{"formula": "LiFe6Ge4", "sg": "R-3m", "case": "ε_biax = +1.5% in the (0001) plane, all other strains zero", "xc": "PBEsol", "largest spin moment on one atom [μB]": 1.779, "mean in-plane stress, positive in tension [GPa]": 4.817}
{"formula": "BaSrMnSnO6", "sg": "P3m1", "xc": "HSE06", "largest spin moment on one atom [μB]": 3.028}
{"formula": "tetragonal spinel manganese(II,III) oxide", "case": "-2.25% strain along [001], no Poisson relaxation", "xc": "PBE", "remark": "not the ground state", "largest spin moment on one atom [μB]": 4.321, "energy relative to the unstrained cell [meV/atom]": 2.933, "uniaxial stress, positive in tension [GPa]": -3.102, "expt.": "unstrained Mn3O4 (hausmannite, I41/amd): ordered moment = 3.17 μB (for Mn, 29 K, octahedral B' site)"}
{"formula": "KGe3VO9", "sg": "P-6c2", "xc": "PBE+U", "largest spin moment on one atom [μB]": 0.000}